tetragonal SrTiO3 in I4/mcm, Na on Sr's site next to Sc on Ti's site, charge -1, spin 1/2, about C1 symmetry, nucleus: O with 2 Ti at 1.92 to 2.01 Å and 2 Sr at 2.65 to 2.71 Å, 2.7 Å from the atom with the most spin by r2SCAN on HSE06 geometries (remark: this charge is never the stable one; some of the distortion may be the host's own; in a test radical the isotropic part was over 25% off the all-electron value) -> ¹⁷O Fermi contact term -7.35 MHz, anisotropic part b of the ¹⁷O hyperfine interaction (A∥ = a_iso + 2b) -8.30 MHz
monoclinic HfO2 in P21/c, In on Hf's site next to Sc on Hf's site, charge -1, spin 1/2, about C1 symmetry, nucleus: O with 2 Hf at 2.01 to 2.12 Å and 1 In at 2.11 Å, 2.93 Å from the atom with the most spin by PBEsol on HSE06 geometries (remark: a lower, rearranged state exists) -> ¹⁷O Fermi contact term -4.04 MHz, anisotropic part b of the ¹⁷O hyperfine interaction (A∥ = a_iso + 2b) -6.89 MHz, eQV_zz/h at the ¹⁷O nucleus -2.44 MHz, integrated spin magnetization in the atom's Voronoi volume 0.042 electrons
MgO in Fm-3m, B on Mg's site next to a vacancy of O, charge 0, spin 1/2, about Cs symmetry, nucleus: O with 6 Mg at 2.09 to 2.18 Å, 4.55 Å from the atom with the most spin, mean of 2 alike by r2SCAN on HSE06 geometries (remark: in a test radical the isotropic part was over 25% off the all-electron value) -> ¹⁷O Fermi contact term -16.9 MHz, anisotropic part b of the ¹⁷O hyperfine interaction (A∥ = a_iso + 2b) -1.63 MHz
rutile TiO2, Co atom occupying a Ti lattice site (CoTi), charge +2, spin 3/2, about Cs symmetry, nucleus: O with 1 Co at 1.81 Å and 2 Ti at 2.22 to 2.24 Å, 2.57 Å from the atom with the most spin by r2SCAN on HSE06 geometries (remark: a lower, rearranged state exists; in a test radical the isotropic part was over 25% off the all-electron value) -> ¹⁷O Fermi contact term -28.9 MHz, anisotropic part b of the ¹⁷O hyperfine interaction (A∥ = a_iso + 2b) -32.9 MHz
alpha-Al2O3, La atom occupying an Al lattice site adjacent to a Ga atom occupying an Al lattice site (LaAl–GaAl), charge +1, spin 1/2, about C1 symmetry, nucleus: O with 3 Al at 1.87 to 2.00 Å and 1 O at 2.13 Å, with the most spin by r2SCAN on HSE06 geometries (remark: in a test radical the isotropic part was over 25% off the all-electron value) -> ¹⁷O Fermi contact term -76.7 MHz, anisotropic part b of the ¹⁷O hyperfine interaction (A∥ = a_iso + 2b) -82.5 MHz
C-type Y2O3, O self-interstitial adjacent to a Ge atom occupying an Y lattice site (O_i–Ge_Y), charge 0, spin 1/2, on the Y site with 6 O at a mean 2.28 Å, about C1 symmetry, nucleus: O with 4 Y at 2.23 to 2.42 Å and 1 O at 2.53 Å, 2.53 Å from the atom with the most spin by HSE (remark: this charge is never the stable one) -> ¹⁷O Fermi contact term -17.6 MHz, anisotropic part b of the ¹⁷O hyperfine interaction (A∥ = a_iso + 2b) -9.65 MHz, eQV_zz/h at the ¹⁷O nucleus -1.02 MHz, EFG asymmetry (Vxx − Vyy)/Vzz 0.69, integrated spin magnetization in the atom's Voronoi volume 0.053 electrons, local s-channel spin population (PAW-sphere projection) 0.003 electrons
monoclinic ZrO2 in P2_1/c, Cr atom occupying a Zr lattice site (CrZr), charge -2, spin 2, about C1 symmetry, nucleus: O with 2 Zr at 1.96 to 1.97 Å, 2.66 Å from the atom with the most spin by PBEsol on HSE06 geometries -> ¹⁷O Fermi contact term -4.83 MHz, anisotropic part b of the ¹⁷O hyperfine interaction (A∥ = a_iso + 2b) -0.87 MHz, eQV_zz/h at the ¹⁷O nucleus 0.87 MHz, integrated spin magnetization in the atom's Voronoi volume 0.027 electrons
ordered Hf0.5Zr0.5O2 in Pc, La atom occupying a Hf lattice site adjacent to an Al atom occupying a Hf lattice site (LaHf–AlHf), polar orthorhombic phase, Hf and Zr in alternate (001) planes, charge -1, spin 1/2, about C1 symmetry, nucleus: O with 1 Al at 2.00 Å, 1 Hf at 2.08 Å, 1 O at 2.20 Å and 1 Zr at 2.22 Å, 2.2 Å from the atom with the most spin by PBEsol on HSE06 geometries (remark: this charge is never the stable one) -> ¹⁷O Fermi contact term -48.9 MHz, anisotropic part b of the ¹⁷O hyperfine interaction (A∥ = a_iso + 2b) -57.0 MHz, eQV_zz/h at the ¹⁷O nucleus -4.84 MHz, integrated spin magnetization in the atom's Voronoi volume 0.365 electrons
α-quartz SiO2 in P3221, B on Si's site next to interstitial Na, charge -1, spin 1/2, about C1 symmetry, nucleus: O with 2 Si at 1.60 to 1.75 Å and 1 Na at 2.23 Å, 1.75 Å from the atom with the most spin by r2SCAN on HSE06 geometries (remark: this charge is never the stable one; in a test radical the isotropic part was over 25% off the all-electron value) -> ¹⁷O Fermi contact term -168 MHz, anisotropic part b of the ¹⁷O hyperfine interaction (A∥ = a_iso + 2b) -15.3 MHz
monoclinic Ga2O3, N atom occupying an O lattice site adjacent to a Li atom occupying a Ga lattice site (NO–LiGa), charge +1, spin 1, on the Ga site with 4 O at a mean 1.84 Å and the O site with 3 Ga at a mean 1.91 Å, about C1 symmetry, nucleus: O with 1 N at 1.27 Å, 1 Li at 1.92 Å and 1 Ga at 1.99 Å, 1.27 Å from the atom with the most spin by PBEsol on HSE06 geometries -> ¹⁷O Fermi contact term -12.0 MHz, anisotropic part b of the ¹⁷O hyperfine interaction (A∥ = a_iso + 2b) 17.9 MHz, eQV_zz/h at the ¹⁷O nucleus -8.29 MHz, integrated spin magnetization in the atom's Voronoi volume 0.412 electrons
InGaZnO4 in P2/m, Mg atom occupying a Zn lattice site adjacent to a Li atom occupying a Zn lattice site (MgZn–LiZn), Ga and Zn ordered in rows, charge 0, spin 1/2, about C1 symmetry, nucleus: O with 1 Ga at 1.91 Å, 1 Li at 2.03 Å and 1 Zn at 2.03 Å, with the most spin by r2SCAN on HSE06 geometries (remark: in a test radical the isotropic part was over 25% off the all-electron value) -> ¹⁷O Fermi contact term -93.1 MHz, anisotropic part b of the ¹⁷O hyperfine interaction (A∥ = a_iso + 2b) -112 MHz
α-quartz GeO2 in P3_121, P atom occupying a Ge lattice site adjacent to an Al atom occupying a Ge lattice site (PGe–AlGe), charge +1, spin 1/2, about C1 symmetry, nucleus: O with 1 Ge at 1.83 Å and 1 Al at 1.85 Å, with the most spin by DD-PBE0 on HSE06 geometries (remark: HSE06, which gave the structure, may spread the hole too far) -> ¹⁷O Fermi contact term -57.6 MHz, anisotropic part b of the ¹⁷O hyperfine interaction (A∥ = a_iso + 2b) -131 MHz, eQV_zz/h at the ¹⁷O nucleus -13.8 MHz, integrated spin magnetization in the atom's Voronoi volume 0.881 electrons
hexagonal La2O3 in P-3m1, F on O's site next to Hf on La's site, charge -1, spin 1/2, on the O site with 6 La at a mean 2.73 Å, about C1 symmetry, nucleus: O with 4 La at 2.32 to 2.39 Å, 2.37 Å from the atom with the most spin by r2SCAN on HSE06 geometries (remark: the cell is far too small for this state; in a test radical the isotropic part was over 25% off the all-electron value) -> ¹⁷O Fermi contact term -4.24 MHz, anisotropic part b of the ¹⁷O hyperfine interaction (A∥ = a_iso + 2b) -3.84 MHz
HfSiO4 in I4_1/amd, Ti atom occupying a Hf lattice site adjacent to a P atom occupying a Si lattice site (TiHf–PSi), charge 0, spin 1/2, about C2v symmetry, nucleus: O with 1 Si at 1.63 Å, 1 Ti at 2.10 Å and 1 Hf at 2.25 Å, 2.1 Å from the atom with the most spin, mean of 2 alike by DD-PBE0 on HSE06 geometries -> ¹⁷O Fermi contact term 4.82 MHz, anisotropic part b of the ¹⁷O hyperfine interaction (A∥ = a_iso + 2b) -0.18 MHz, eQV_zz/h at the ¹⁷O nucleus -3.23 MHz, integrated spin magnetization in the atom's Voronoi volume -0.002 electrons
sinoite (Si2N2O), N-on-O antisite defect adjacent to a F atom occupying an O lattice site (NO–FO), charge +1, spin 1/2, about Cs symmetry, nucleus: O with 2 Si at 1.62 to 1.63 Å, 5.18 Å from the atom with the most spin, mean of 2 alike by DD-PBE0 on HSE06 geometries -> ¹⁷O Fermi contact term -2.01 MHz, anisotropic part b of the ¹⁷O hyperfine interaction (A∥ = a_iso + 2b) -0.35 MHz, eQV_zz/h at the ¹⁷O nucleus -5.28 MHz, integrated spin magnetization in the atom's Voronoi volume 0.002 electrons
c-In2O3, Ga atom occupying an In lattice site adjacent to a Ga atom occupying an In lattice site (GaIn–GaIn), charge +1, spin 1/2, on the In site with 6 O at a mean 2.18 Å and the In site with 6 O at a mean 2.19 Å, about C1 symmetry, nucleus: O with 4 In at 2.13 to 2.27 Å, 2.65 Å from the atom with the most spin by PBEsol on HSE06 geometries -> ¹⁷O Fermi contact term -6.42 MHz, anisotropic part b of the ¹⁷O hyperfine interaction (A∥ = a_iso + 2b) -21.6 MHz, eQV_zz/h at the ¹⁷O nucleus -1.51 MHz, integrated spin magnetization in the atom's Voronoi volume 0.134 electrons
ZrSiO4 in I4_1/amd, interstitial H adjacent to a La atom occupying a Zr lattice site (H_i–La_Zr), charge +1, spin 1/2, about C1 symmetry, nucleus: O with 1 Si at 1.67 Å and 2 Zr at 2.24 to 2.29 Å, 2.4 Å from the atom with the most spin by DD-PBE0 on HSE06 geometries (remark: this charge is never the stable one) -> ¹⁷O Fermi contact term -47.8 MHz, anisotropic part b of the ¹⁷O hyperfine interaction (A∥ = a_iso + 2b) -62.0 MHz, eQV_zz/h at the ¹⁷O nucleus -5.11 MHz, integrated spin magnetization in the atom's Voronoi volume 0.379 electrons